DFT results

When the O self-interstitial complexed with a Ti dopant on a Zr site in monoclinic ZrO₂ (charge +1, spin 1/2, about C1 symmetry, nucleus: Zr with 8 O at 2.10 to 2.37 Å, 2.2 Å from the atom with the most spin) is calculated with r²SCAN on HSE06 geometries, the ⁹¹Zr quadrupole coupling constant C_Q is -36.9 MHz and the N↑ − N↓ in the atom's Voronoi cell is -0.013 electrons.